Fe5Si3 (I4/mcm) by GGA-PBEsol -> total magnetic moment per atom 0.00 μB per atom [experimental value: Fe5Si3 (D8_8 (Mn5Si3 type), P63/mcm): saturation moment per atom 0.606 μB (0 K)]
B20 CoSi by revTPSS -> total magnetic moment per atom 0.00 μB per atom
MnN4PrZn3 (P1) by r²SCAN (remark: 4f moments left out) -> total magnetic moment per atom 0.00 μB per atom
Cu2GaGe (R-3m) by r²SCAN -> total magnetic moment per atom 0.00 μB per atom
Sn4Si (P-3) by r²SCAN -> total magnetic moment per atom 0.00 μB per atom
Ba2C2Os (P-3m1) by r²SCAN -> total magnetic moment per atom 0.00 μB per atom
Mg2PtSi (P6_3/mmc) by r²SCAN -> total magnetic moment per atom 0.00 μB per atom
K2Na7Sb3 (P-3m1) by HSEsol -> total magnetic moment per atom 0.00 μB per atom
CoNi3Si2 (Pmn2_1) by r²SCAN (remark: the magnetic order is undecided) -> total magnetic moment per atom 0.00 μB per atom
Ga4Ge3 (P6_3/m) by r²SCAN -> total magnetic moment per atom 0.00 μB per atom
Al2LaO6Pr (R32) by r²SCAN (remark: 4f moments left out) -> total magnetic moment per atom 0.00 μB per atom
BaSb2Te4 (Pnma) by HSEsol -> total magnetic moment per atom 0.00 μB per atom
NdAlBi2 (I4/mcm) by r2SCAN+rVV10 (remark: 4f moments left out) -> total magnetic moment per atom 0.00 μB per atom
As10In6O23 (Cm) by r2SCAN+rVV10 -> total magnetic moment per atom 0.00 μB per atom
BC2N (R3m) by r²SCAN -> total magnetic moment per atom 0.00 μB per atom
BiCu4O3 (P-1) by r2SCAN+rVV10 (remark: the magnetic order is undecided) -> total magnetic moment per atom 0.10 μB per atom
C26H22O2N6S16 (P-1) by HSE06+D3 -> total magnetic moment per atom 0.00 μB per atom
GdV (P4/nmm) by r²SCAN -> total magnetic moment per atom 0.00 μB per atom
Mo4Te3 (P4/nmm) by r2SCAN+rVV10 -> total magnetic moment per atom 0.00 μB per atom
Mn3NRh antiperovskite by r²SCAN -> total magnetic moment per atom 0.00 μB per atom
MgSc2Te4 (C2/m) by r2SCAN+rVV10 -> total magnetic moment per atom 0.00 μB per atom
BaCoInO4 (P6_3) by r2SCAN+U -> total magnetic moment per atom 0.00 μB per atom
Ba2O6PtSi (Fddd) by r²SCAN -> total magnetic moment per atom 0.00 μB per atom
InPbS4Ti (Pnma) by r²SCAN (remark: the magnetic order is undecided) -> total magnetic moment per atom 0.14 μB per atom